Calculated properties

crystal & case & theory & remark & result \\
\hline
Zr(NMe2)4 adsorbed on α-cristobalite SiO2(101) with 2.4 OSiMe3 and 2.4 OH per nm² & coverage 0.61 per nm², intact & r2SCAN+rVV10 & not checked against measurements; one of several forms of this termination & adsorption energy, defined as E(adsorbate/surface) − E(surface) − E(free adsorbate) -0.85 eV \\
BH3 on mono-Cl-terminated Si(100)-(2×1), both dimer atoms carrying one Cl each & intact molecule, surface coverage 0.85 nm^-2 & HSE06-D3//r2SCAN+rVV10 & not checked against measurements; counts from the monomer, though the vapour can be largely dimers; at best metastable, as a reacted form is lower in r2SCAN+rVV10 & adsorption energy, defined as E(adsorbate/surface) − E(surface) − E(free adsorbate) -0.35 eV \\
ClF3 on the hydroxylated (0001) face of alpha-phase Al2O3 bearing 15.3 bridging OH nm⁻² & intact molecule, surface coverage 0.73 nm^-2 & HSE06-D3//r2SCAN+rVV10 & not checked against measurements & adsorption energy, defined as E(adsorbate/surface) − E(surface) − E(free adsorbate) -0.92 eV \\
atomic N adsorbed on hydroxylated monoclinic HfO2(-111), with 2.3 terminal OH and 2.3 bridging OH per nm² & at an adsorbate coverage of 0.76 per square nanometre & ωB97M-V//r2SCAN+rVV10 & not checked against measurements; a bond of the surface opens & adsorption energy, defined as E(adsorbate/surface) − E(surface) − E(free adsorbate) -1.50 eV; adsorption energy E_ads, with ½ E(N2) as the adsorbate reference 3.50 eV \\